Calculated properties

compound, system, functional, remark, result
amorphous Ga-Zn oxide (Ga:Zn = 5:1), "Ga atom (with a share of the trapped electrons; neighbours O at 1.91, 1.92 and 1.98 Å; nearest metal Ga at 2.60 Å; 1.38 Å from the defect) at an O vacancy (charge 0; the missing O was bonded to 3 Ga; nearest metals Ga at 1.4 Å, Ga at 1.6 Å, Ga at 2.0 Å, Ga at 2.8 Å and Zn at 3.1 Å)", r2SCAN ΔSCF, not checked against measurements; a learned potential made the glass, Ga 2p XPS binding energy shift vs. the mean over Ga atoms in the defect-free film -0.56 eV
amorphous gallium-zinc oxide (1:5 Ga:Zn), "Ga atom (with a share of the trapped electrons; neighbours O at 1.88, 1.90 and 1.91 Å; nearest metal Ga at 2.55 Å; 1.47 Å from the defect) at an O vacancy (charge 0; the missing O was bonded to 2 Ga and 1 Zn; nearest metals Ga at 1.5 Å, Ga at 1.5 Å, Zn at 2.1 Å, Zn at 3.0 Å and Zn at 3.4 Å)", r2SCAN ΔSCF, not checked against measurements; a learned potential made the glass, Ga 2p XPS binding energy shift vs. the mean over Ga atoms in the defect-free film 0.02 eV
amorphous indium-gallium oxide (1:5 In:Ga), "Ga atom (neighbours O at 1.83, 1.84, 1.99 and 2.26 Å; H at 1.57 Å; nearest metal In at 3.05 Å; 1.57 Å from the defect) at interstitial H (charge -1; as H on metal; nearest metals Ga at 1.6 Å, In at 2.1 Å, Ga at 3.0 Å, Ga at 3.0 Å and Ga at 3.3 Å)", r2SCAN ΔSCF, "not checked against measurements; a learned potential made the glass; usually not the lowest form at this charge; without the cell's charged background, about 0.2 eV higher per unit of positive charge", Ga 2p XPS binding energy shift vs. the mean over Ga atoms in the defect-free film -0.53 eV
amorphous In-Ga-Zn oxide (In:Ga:Zn = 1:4:1), "Ga atom (neighbours O at 1.81, 1.85 and 1.93 Å; H at 1.57 Å; nearest metal Ga at 3.08 Å; 1.57 Å from the defect) at an O vacancy holding one H (charge -1; as H on metal; the missing O was bonded to 2 Ga and 1 Zn; nearest metals Zn at 1.6 Å, Ga at 1.7 Å, Ga at 1.9 Å, Ga at 3.2 Å and Ga at 3.2 Å)", LAK ΔSCF on r2SCAN geometries, "not checked against measurements; a learned potential made the glass; metals trap two of the electrons, and in HSE06 such forms are almost never as stable as charge +1; without the cell's charged background, about 0.2 eV higher per unit of positive charge", Ga 2p XPS binding energy shift vs. the mean over Ga atoms in the defect-free film -0.41 eV
glassy Ga2O3, "Ga atom (neighbours O at 1.82, 1.83, 1.98, 2.01 and 2.22 Å; nearest metal Ga at 2.82 Å; 2.66 Å from the defect) at an O vacancy (charge +2; the missing O was bonded to 3 Ga; nearest metals Ga at 2.4 Å, Ga at 2.7 Å, Ga at 2.8 Å, Ga at 3.0 Å and Ga at 3.0 Å)", r2SCAN ΔSCF, "not checked against measurements; a learned potential made the glass; without the cell's charged background, about 0.2 eV higher per unit of positive charge", Ga 2p XPS binding energy shift vs. the mean over Ga atoms in the defect-free film 0.27 eV
a-InGaZnO (In:Ga:Zn = 2:3:1), "Ga atom (with a share of the trapped electrons; neighbours O at 1.90, 1.94 and 1.96 Å; nearest metal In at 2.65 Å; 4.07 Å from the defect) at interstitial H (charge -1; as a hydroxyl; nearest metals Ga at 2.3 Å, Ga at 2.4 Å, In at 2.7 Å, In at 2.8 Å and In at 3.0 Å)", HSE06 ΔSCF on r2SCAN geometries, "not checked against measurements; a learned potential made the glass; metals trap two of the electrons, and in HSE06 such forms are almost never as stable as charge +1; includes a lasting rearrangement of the glass; without the cell's charged background, about 0.2 eV higher per unit of positive charge", Ga 2p XPS binding energy shift vs. the mean over Ga atoms in the defect-free film -0.36 eV
amorphous InGaZnO4 of low density (5.53 g/cm³), "Ga atom (with a share of the trapped electrons; neighbours O at 1.87, 1.91 and 1.92 Å; nearest metal Zn at 2.49 Å; 1.89 Å from the defect) at an O vacancy holding one H (charge -1; as H on metal; the missing O was bonded to 1 Ga and 2 Zn; nearest metals Zn at 1.2 Å, Zn at 1.8 Å, Ga at 1.9 Å, Zn at 3.3 Å and Ga at 3.8 Å)", r2SCAN ΔSCF, "not checked against measurements; a learned potential made the glass; it may ionize in a larger cell; metals trap two of the electrons, and in HSE06 such forms are almost never as stable as charge +1; without the cell's charged background, about 0.2 eV higher per unit of positive charge", Ga 2p XPS binding energy shift vs. the mean over Ga atoms in the defect-free film -1.20 eV
amorphous In-Ga-Zn oxide (In:Ga:Zn = 1:2:1), "Ga atom (neighbours O at 1.85, 1.96, 1.97 and 2.19 Å; H at 1.60 Å; nearest metal Ga at 3.04 Å; 1.6 Å from the defect) at interstitial H (charge -1; as H on metal; nearest metals Ga at 1.6 Å, Zn at 2.1 Å, In at 2.8 Å, Zn at 3.0 Å and Zn at 3.2 Å)", r2SCAN ΔSCF, "not checked against measurements; a learned potential made the glass; usually not the lowest form at this charge; without the cell's charged background, about 0.2 eV higher per unit of positive charge", Ga 2p XPS binding energy shift vs. the mean over Ga atoms in the defect-free film -0.29 eV
amorphous gallium-zinc oxide (1:1 Ga:Zn), "Ga atom (neighbours O at 1.83, 1.85, 1.86 and 1.98 Å; nearest metal Zn at 3.01 Å; 3.7 Å from the defect) at interstitial H (charge +1; as a hydroxyl; nearest metals Ga at 2.4 Å, Zn at 2.4 Å, Ga at 3.0 Å, Zn at 3.1 Å and Zn at 3.5 Å)", LAK ΔSCF on r2SCAN geometries, "not checked against measurements; a learned potential made the glass; without the cell's charged background, about 0.2 eV higher per unit of positive charge", Ga 2p XPS binding energy shift vs. the mean over Ga atoms in the defect-free film 0.29 eV
a-InGaZnO (In:Ga:Zn = 3:2:1), "Ga atom (neighbours O at 1.80, 1.88 and 2.01 Å; H at 1.57 Å; nearest metal In at 3.18 Å; 1.57 Å from the defect) at an O vacancy holding one H (charge -1; as H on metal; the missing O was bonded to 1 In, 1 Ga and 2 Zn; nearest metals Ga at 1.8 Å, Zn at 2.1 Å, In at 2.4 Å, Zn at 2.7 Å and Ga at 3.2 Å)", HSE06 ΔSCF on r2SCAN geometries, "not checked against measurements; a learned potential made the glass; it may ionize in a larger cell; metals trap two of the electrons, and in HSE06 such forms are almost never as stable as charge +1; without the cell's charged background, about 0.2 eV higher per unit of positive charge", Ga 2p XPS binding energy shift vs. the mean over Ga atoms in the defect-free film 0.31 eV
epitaxial Al0.25Ga0.75N on GaN(0001) with no misfit strain relaxation, Ga atom (bonded to 3 N at 1.88 Å and 1 H at 1.95 Å; bonded to the added H; 4.3 Å into the GaN from the interface at the Ga face (0001) of GaN) at interstitial H (charge +1; 2.4 Å into the GaN from the interface at the Ga face (0001) of GaN) in a stack, HSE06 ΔSCF, atoms' shifts narrowly missed their lab check; one small model of the interface; the alloy is an ordered stand-in, Ga 2p XPS peak shift towards higher binding energy from the mean peak position inside defect-free GaN 1.18 eV
GaAs, "C–S complex (C_As–S_As), charge 0, atom: Ga with 1 C at 2.02 Å, 2 As at 2.49 Å and 1 S at 2.69 Å, 2.0 Å from the defect", HSE06 ΔSCF on r2SCAN geometries, "such values missed their lab check, which had only other elements; one k-point can split like atoms by about 0.3 eV", ΔBE(Ga 2p) vs. defect-free bulk 0.33 eV
amorphous indium-gallium oxide (1:1 In:Ga), "Ga atom (neighbours O at 1.81, 1.86 and 1.91 Å; H at 1.54 Å; nearest metal Ga at 2.95 Å; 1.54 Å from the defect) at an O vacancy with one H 3.2 Å away (charge -1; as H on metal; the missing O was bonded to 1 In and 2 Ga; the metals nearest to the vacant site are In at 1.7 Å, Ga at 1.7 Å, Ga at 2.2 Å, Ga at 2.6 Å and Ga at 3.5 Å)", r2SCAN ΔSCF, "not checked against measurements; a learned potential made the glass; metals trap two of the electrons, and in HSE06 such forms are almost never as stable as charge +1; includes a lasting rearrangement of the glass; without the cell's charged background, about 0.2 eV higher per unit of positive charge", Ga 2p XPS binding energy shift vs. the mean over Ga atoms in the defect-free film -0.40 eV
a-Al2O3/a-InGa3Zn2O8 stack, Ga atom (bonded to 4 O at 1.85 to 1.97 Å; 3.0 Å from the defect's centre; 0.1 Å into the amorphous Al2O3 from the interface) at an O vacancy (charge +2; 1.9 Å into the amorphous Al2O3 from the interface) in a stack, HSE06 ΔSCF, atoms' shifts narrowly missed their lab check; one small model of the interface; includes this model's interface dipole, "Ga 2p BE shift (reference: mean peak position inside the amorphous InGa3Zn2O8, defect absent) 1.30 eV"
a-InGaZnO (In:Ga:Zn = 2:1:1), "Ga atom (with a share of the trapped electrons; neighbours O at 1.84, 1.96 and 2.04 Å; nearest metal In at 2.66 Å; 1.62 Å from the defect) at an O vacancy with one H 3.4 Å away (charge -1; as H on metal; the missing O was bonded to 3 In and 1 Zn; the metals nearest to the vacant site are Ga at 1.6 Å, In at 1.7 Å, In at 2.4 Å, Zn at 3.0 Å and In at 3.6 Å)", LAK ΔSCF on r2SCAN geometries, "not checked against measurements; a learned potential made the glass; metals trap two of the electrons, and in HSE06 such forms are almost never as stable as charge +1; without the cell's charged background, about 0.2 eV higher per unit of positive charge", Ga 2p XPS binding energy shift vs. the mean over Ga atoms in the defect-free film -0.34 eV
amorphous indium-gallium oxide (2:1 In:Ga), "Ga atom (neighbours O at 1.82, 1.83, 1.83 and 1.94 Å; nearest metal Ga at 3.00 Å; 3.17 Å from the defect) at interstitial H (charge +1; as a hydroxyl; nearest metals In at 2.5 Å, In at 2.6 Å, In at 2.7 Å, In at 2.7 Å and Ga at 3.2 Å)", LAK ΔSCF on r2SCAN geometries, "not checked against measurements; a learned potential made the glass; without the cell's charged background, about 0.2 eV higher per unit of positive charge", Ga 2p XPS binding energy shift vs. the mean over Ga atoms in the defect-free film 0.31 eV